1. MgZn5Se4Te2 (10-10) in P31m, #157, 18.5 Å film: DFT-HSE06 theoretical minimum direct band gap 2.602 eV
2. rubidium silver rhodium chloride (Rb2AgRhCl6) in Fm-3m, #225, (110) facet, 14.0 Å film: HSE12s theoretical minimum direct band gap 2.318 eV
3. gallium aluminum arsenide (GaAl4As5) in I-4m2, #119: r2SCAN+D4 theoretical minimum direct band gap 1.820 eV
4. B2PSb in R3m, (11-20) surface, 6.9 Å film: rev-vdW-DF2 theoretical minimum direct band gap 0.678 eV
5. SnPt3S8 in P2/m: HSE06+D3 theoretical minimum direct band gap 2.157 eV
6. zinc bromide (ZnBr2) in I-42d, #122, (110) facet, 6.1 Å film: DFT-HSE06 theoretical minimum direct band gap 4.658 eV
7. MoNCl3 in P-1, #2, 2D sheet, 1 layer: r2SCAN+rVV10 theoretical minimum direct band gap 1.993 eV
8. MgGa2Te4 in I-42m, (101) surface, 21.4 Å film: DFT-PBEsol theoretical minimum direct band gap 0.881 eV
9. copper indium sulfide (CuInS2), slab cut parallel to the (010) plane, about 8 Å thick (on the ordered crystal's own axes): HISS theoretical minimum direct band gap 2.239 eV
10. rubidium silver telluride (RbAg3Te2) in C2/m, #12, (110) facet, 4.3 Å film: rev-vdW-DF2 theoretical minimum direct band gap 1.768 eV
11. YAlCO in R-3m, (11-20) surface, 5.2 Å film: DFT-HSE06 theoretical minimum direct band gap 1.011 eV
12. Pb5S4Se (110) in I4/m, #87, 13.3 Å film: DFT-PBEsol theoretical minimum direct band gap 1.036 eV